Simulation summary

PBE gives Au substituting for Ir in IrCu6Al (space group P4/mmm) (1 in 4) a near-Fermi-level density of states (DOS, window half-width ≈ 0.4 eV) of 0.368 states/eV per atom.
r²SCAN+rVV10 predicts that Cd3HgZn4Se8 (space group R3m) has a conduction-band effective mass of 0.08 mₑ.